First-principles data

biaxially strained H-covered Si(001)-(2×1), ε = +1.5%, neutral Te atom on Si's site, surface supercell of 2.44 nm² by r2SCAN+rVV10 → average Te-host bond distance d_avg (surface atomic layer) 2.72 angstrom, average bond length between Te in the second atomic layer and its host neighbors 2.73 angstrom, mean bond length of Te to its host neighbors in the third layer, inter-row site 2.73 angstrom, mean Te–host bond distance at a fourth-layer site between the dimer rows 2.73 angstrom, mean Te–host bond length in the fourth atomic layer (under a dimer row) 2.62 angstrom, mean Te-host bond distance (Te in the 6th atomic layer) 2.69 angstrom
unpassivated clean GaP(110) surface, neutral Te atom on P's site, surface supercell of 1.25 nm² by r2SCAN+rVV10 → average Te-host bond distance d_avg (surface atomic layer) 2.65 angstrom, average bond length between Te in the second atomic layer and its host neighbors 2.66 angstrom, ⟨d(Te–host)⟩ for Te in atomic layer 3 2.66 angstrom, d̄_Te-host, fourth atomic layer 2.64 angstrom, mean Te-host bond distance (Te in the 6th atomic layer) 2.63 angstrom